DFT results

Si13As9 (P2/m) by HSE06 → theoretical band gap 1.5 eV
Fe2VAl (F-43m) by r2SCAN → density 6.13 g/cm³, energy above competing phases 134 meV/atom, cohesive energy 4.53 eV/atom, states at Fermi level 0.77 per eV per atom
ScZr2N3 (P-3m1), pair: Sc Zr by a learned potential → cost of the cheapest exchange of two atoms by a learned potential, in cells that it relaxed and DFT didn't -0.25 eV, height of the lowest other order in the smallest cells, or in any if it lies clearly below the crystal, by a learned potential, in cells that it relaxed and DFT didn't -15 meV per atom
Nd3ON2 (P-3m1) by r2SCAN → formation energy -2.1 eV per atom
Pd16B3 (C2/c) by r2SCAN → shear modulus 44 GPa, Young's modulus 122 GPa
La2AsTe (R-3m) by r²SCAN+rVV10 → density 6.32 g/cm³, energy above competing phases -15 meV/atom, cohesive energy 5.40 eV/atom, states at Fermi level 0.44 per eV per atom
Cs3InAs2 (Pbca) by HSE06 → theoretical band gap 1.3 eV
TlLuTe2 (R-3m) by HSE06 → theoretical least direct gap 2.06 eV, theoretical band gap with spin-orbit coupling 0.82 eV
RaS (Fm-3m) by r2SCAN → shear modulus 23 GPa, Young's modulus 58 GPa
NaCa3Zr4N8 (R-3m) by r2SCAN → shear modulus 112 GPa, Young's modulus 273 GPa
YAgP2S6 (P-31c) by MPB, on r²SCAN with the gap of HSE06 → shortest wavelength at which a waveguide's dispersion is anomalous 670 nm
C10H2F3 (Amm2) by r2SCAN → contrast of the reflectance between polarisations at 633 nm 35 points, mean ε2 of the transitions between bands from 800 to 2500 nm 2.0, mean absorption of a small sphere in water from 700 to 1350 nm 25.0 μm² per μm³, mean absorption of a small sphere in water from 400 to 700 nm 11.4 μm² per μm³
platinic oxide (PtO2) (R-3m) by r²SCAN+D4 → shear modulus 50 GPa, Young's modulus 126 GPa
lithium gallium ditelluride (LiGaTe2) (P-4m2) by r²SCAN+rVV10 → density 4.73 g/cm³, cohesive energy 3.11 eV/atom
potassium bismuth disulfide (KBiS2) (R-3m) by r²SCAN+rVV10 → density 4.83 g/cm³, energy above competing phases -74 meV/atom, cohesive energy 3.36 eV/atom
ZnTaNbO6 (P21212) by HSE06 → volume 11 Å³ per atom